1. NH₂/NH-terminated amorphous Si₃N₄ (4.3 NH₂/nm², 4.3 NH/nm²), reaction N-H* + Si(NCO)4 → N-Si(NCO)3* + HNCO, simulation cell cross-section 1.16 nm²: r²SCAN+rVV10 (remark: this method missed its lab check on barriers; its edge-sharing tetrahedra may be unusually reactive; one patch of a glass that a learned potential made; the slab has a lower form) reaction barrier from the adsorbed state 0.42 eV, ETS relative to the separated reactants -0.56 eV
2. clean Pt(111) surface, reaction C6H17N2Si* + H2O → SiMe2(NMe2)2 + OH* at a full inhibitor layer of bis(dimethylamino)dimethylsilane (bound by SiMe2(NMe2)2 → SiC6H17N2* + ½ H2; 1.2 per nm²), simulation cell cross-section 1.67 nm²: r²SCAN+rVV10 (remark: this method missed its lab check on layers' densities and losses) reaction barrier from the adsorbed state 1.75 eV, ETS relative to the separated reactants 1.20 eV, adsorbed-product state energy with respect to the isolated reactants 0.40 eV, net reaction energy with reactants and products at infinite separation 2.09 eV, product desorption energy 1.69 eV
3. clean W(110) surface, reaction C8H18O3P* + H2 → OctPO3H2 + H* at a full inhibitor layer of octylphosphonic acid (bound by OctPO3H2 → PC8H18O3* + ½ H2; 5.4 per nm²), simulation cell cross-section 1.48 nm²: rev-vdW-DF2//r²SCAN+rVV10 (remark: r2SCAN+rVV10 missed its lab check on layers' densities and losses) reaction barrier from the adsorbed state 1.07 eV, ETS relative to the separated reactants 0.97 eV, adsorbed-product state energy with respect to the isolated reactants 0.93 eV, net reaction energy with reactants and products at infinite separation 2.56 eV, product desorption energy 1.63 eV
4. TiN(111) capped by 1 ML O in the next-layer N positions, with one in three O bearing H, reaction O-H* + Mo(C6H6)2 → O-Mo(C6H6)(C6H6·H)*, simulation cell cross-section 0.93 nm²: r²SCAN+rVV10 (remark: this method missed its lab check on barriers; a lower path may exist; the path was followed in a higher electronic state) reaction barrier from the adsorbed state 1.96 eV
5. H-passivated Si(110) with a single H bonded to every outermost Si atom, reaction Si-H* + Hf(NEtMe)4 → Si-Hf(NEtMe)3* + HNEtMe (Hf(NEtMe)4 = tetrakis(ethylmethylamido)hafnium), simulation cell cross-section 1.25 nm²: optB88-vdW//r²SCAN+rVV10 (remark: r2SCAN+rVV10 missed its lab check on barriers; a higher saddle may lie on the way; crowded by its periodic images) reaction barrier from the adsorbed state 0.78 eV
6. amorphous HfO₂ with 6.7 OH/nm², reaction C2H5* + H2O → C2H6O + H* at a full inhibitor layer of iodoethane (bound by EtI → C2H5* + I*; 1.7 per nm²), simulation cell cross-section 1.19 nm²: rev-vdW-DF2//r²SCAN+rVV10 (remark: r2SCAN+rVV10 missed its lab check on layers' densities and losses; one patch of a glass that a learned potential made) reaction barrier from the adsorbed state 1.70 eV, ETS relative to the separated reactants 1.03 eV, adsorbed-product state energy with respect to the isolated reactants -0.71 eV
7. amorphous Al₂O₃ surface with an OH density of 7.2 nm⁻² and chemisorbed O-Ru(EtCp)* formed when Ru(EtCp)(dmpd) reacts at O-H* and releases Hdmpd, reaction Ru(EtCp)* + H2 → RuH(EtCp)* + H* (with that H on an atom that held the fragment), simulation cell cross-section 1.11 nm²: optB88-vdW//r²SCAN+rVV10 (remark: not checked against measurements; a bond of the adsorbed molecule is much longer than in the gas; one patch of a glass that a learned potential made; the slab has a lower form) reaction barrier from the adsorbed state 0.80 eV
8. bare Mo(110), reaction HfCp2Me2 → HfC6H8* + C5H5* + CH3* (in which further bonds part too; HfCp2Me2 = bis(cyclopentadienyl)dimethylhafnium), 1.12 nm² cell: rev-vdW-DF2//r²SCAN+rVV10 (remark: r2SCAN+rVV10 missed its lab check on barriers; a higher saddle may lie on the way; other bonds change too; the adsorbed molecule has a nearly broken bond; the saddle covers only part of the step) reaction barrier from the adsorbed state 0.14 eV